Computed values

Hf4Ni3P8 (hafnium nickel phosphide) (P-4m2, #115)
functional: r2SCAN meta-GGA
density of states within about 0.4 eV of the Fermi level: 0.387 states/eV per atom

IrInO4 (iridium indium oxide) (I41md, #109)
functional: GGA-PBEsol
density of states within about 0.4 eV of the Fermi level: 0.560 states/eV per atom

Ca-Ir-Ga-Al compound Ca2Ir4Ga3Al (P-4m2, #115), neutral Ga-site vacancy (VGa) (4-fold site), 30-atom cell
functional: HSE06 hybrid DFT
density of states within about 0.4 eV of the Fermi level: 0.341 states/eV per atom

Cu3AsS4 (P-43m, #215), neutral interstitial Cl (Cl_i), 32-atom cell
functional: r2SCAN meta-GGA
density of states within about 0.4 eV of the Fermi level: 0.310 states/eV per atom

Sr-Pt-Ga-Al compound SrPt4Ga2Al (R-3m, #166)
functional: HSE06 hybrid DFT
density of states within about 0.4 eV of the Fermi level: 0.311 states/eV per atom

Mo3Ir (Pm-3n), Ta substituting for Mo, 4.17% Ta
functional: r2SCAN meta-GGA
remark: doubtful: the cells may differ in a second way, such as a distortion that only some of them made, so their differences needn't come from the stated change
density of states within about 0.4 eV of the Fermi level: 1.005 states/eV per atom

BaPt2P2 (barium platinum phosphide) (I4/mmm, #139), neutral Ba-site vacancy (VBa), 25-atom cell
functional: HISS
density of states within about 0.4 eV of the Fermi level: 0.185 states/eV per atom

W3VS4Te4 (P3m1, #156)
functional: GGA-PBEsol
remark: doubtful
density of states within about 0.4 eV of the Fermi level: 0.235 states/eV per atom

Au-In-Bi compound Au4In10Bi (P-1, #2), neutral antisite Bi on the Au sublattice (BiAu) (site 2 of 2), 30-atom cell
functional: GGA-PBEsol
density of states within about 0.4 eV of the Fermi level: 0.381 states/eV per atom

Y3InN2 (P63/mmc)
functional: AM05
density of states within about 0.4 eV of the Fermi level: 0.416 states/eV per atom

Mg-Cu-In compound Mg4CuIn (C2/c, #15), Li atom occupying a Mg lattice site (LiMg) (13-fold site), 1 in 16
functional: optB88-vdW
density of states within about 0.4 eV of the Fermi level: 0.360 states/eV per atom

Ag-Al-Cd compound Ag10AlCd (C2/m, #12)
functional: WC
density of states within about 0.4 eV of the Fermi level: 0.277 states/eV per atom

FeTi2Si2 (iron titanium silicide) (C2/m, #12)
functional: r2SCAN+SOC
remark: doubtful: the average over energy may be far from the value at the Fermi level itself, and can even change the other way
density of states within about 0.4 eV of the Fermi level: 0.593 states/eV per atom

Hf2ZrTiN4 (P4/mmm)
functional: r2SCAN+rVV10
density of states within about 0.4 eV of the Fermi level: 0.369 states/eV per atom

Sr2AgGeSi2 (Fmmm, #69), neutral Sr-site vacancy (VSr) (next to 2 Ag, 2 Ge and 8 Si), 24-atom cell
functional: DFT-LDA
density of states within about 0.4 eV of the Fermi level: 0.332 states/eV per atom

Y8As4PSe3 (R-3m), neutral O interstitial, 32-atom cell
functional: GGA-PBEsol
density of states within about 0.4 eV of the Fermi level: 0.224 states/eV per atom

Pd7SnP2Te2 (I4/mmm, #139), Cl atom occupying a Te lattice site (ClTe), 1 in 4
functional: DFT-LDA
remark: doubtful: the average over energy may be far from the value at the Fermi level itself, and can even change the other way
density of states within about 0.4 eV of the Fermi level: 0.401 states/eV per atom

layered perovskite Sr2RuO4 (I4/mmm), Sc substituting for Sr, 1 in 10
functional: HSE06 hybrid DFT
density of states within about 0.4 eV of the Fermi level: 0.271 states/eV per atom

Sr-Pd-Ag-Bi compound Sr2Pd3AgBi4 (P-4m2, #115), neutral native Ag interstitial (Ag_i), 30-atom cell
functional: HSE06 hybrid DFT
density of states within about 0.4 eV of the Fermi level: 0.352 states/eV per atom

Sn3Ge7Si2 (P3m1, #156), neutral antisite Ge on the Sn sublattice (GeSn) (next to 1 Si and 3 Sn), 36-atom cell
functional: vdW-DF-cx
remark: doubtful
density of states within about 0.4 eV of the Fermi level: 0.131 states/eV per atom

FeCo2Ge2 (iron cobalt germanide) (Pmma, #51), Sb atom occupying a Ge lattice site (SbGe) (9-fold site), 25% Sb
functional: GGA-PBEsol
density of states within about 0.4 eV of the Fermi level: 0.895 states/eV per atom
spin polarisation near the Fermi level: -29.21 %
net spin moment of the cell: 5.047 μB
largest spin moment on one atom: 2.186 μB

Au-Cu-Sn-Bi compound AuCu3Sn2Bi2 (P3m1, #156)
functional: SOGGA
density of states within about 0.4 eV of the Fermi level: 0.410 states/eV per atom

Sc2HfN3 (scandium hafnium nitride) (P-3m1, #164), neutral Hf-site vacancy (VHf), 24-atom cell
functional: GGA-PBEsol
density of states within about 0.4 eV of the Fermi level: 0.115 states/eV per atom

Pt-Pd-Ni compound PtPdNi2 (R-3m, #166)
functional: DFT-LDA
density of states within about 0.4 eV of the Fermi level: 1.567 states/eV per atom
spin polarisation near the Fermi level: -41.63 %
largest spin moment on one atom: 0.694 μB

Ti-Sn compound Ti5Sn2 (C2/m, #12), neutral Sn-site vacancy (VSn), 28-atom cell
functional: r2SCAN meta-GGA
density of states within about 0.4 eV of the Fermi level: 1.090 states/eV per atom

Pd7SnP2 (palladium tin phosphide) (Fmmm, #69)
functional: r2SCAN+rVV10+SOC
density of states within about 0.4 eV of the Fermi level: 0.417 states/eV per atom

Mg2Si (magnesium silicide) (P-62m, #189), neutral native Si interstitial (Si_i), 54-atom cell
functional: MS-PBEl
density of states within about 0.4 eV of the Fermi level: 0.140 states/eV per atom

Sr-Cu compound SrCu12 (C2/m, #12), neutral Cu-site vacancy (VCu) (10-fold site), 26-atom cell
functional: r2SCAN meta-GGA
density of states within about 0.4 eV of the Fermi level: 0.315 states/eV per atom

L12 VRh3, Sb atom occupying a Rh lattice site (Sb_Rh), 1 in 24
functional: WC
density of states within about 0.4 eV of the Fermi level: 0.842 states/eV per atom

PtAu2Zn (P4/mmm), Ni substituting for Au, 1 in 16
functional: r2SCAN meta-GGA
density of states within about 0.4 eV of the Fermi level: 0.228 states/eV per atom

MoRu3Ni4 (Cm), neutral Ru vacancy (next to 3 Mo, 3 Ni and 6 Ru), 24-atom cell
functional: HISS
density of states within about 0.4 eV of the Fermi level: 0.680 states/eV per atom

theta-TaN (P-6m2, #187)
functional: GGA-PBEsol
density of states within about 0.4 eV of the Fermi level: 0.068 states/eV per atom